the reaction CH3C(C)CC(CH3)CO* → CH3C(C)CCCH3* + CO* on Ru(10-11) by r²SCAN+rVV10//rev-vdW-DF2 (remark: not checked against measurements) → reaction energy with each species adsorbed separately -0.32 eV
reaction cyclo[CH2CH2CHCHCH]* → CpH* + H* on Si-terminated PtSi(011) (axes b < a < c) by RPBE//rev-vdW-DF2 (remark: not checked against measurements) → reaction energy with each species adsorbed separately -0.34 eV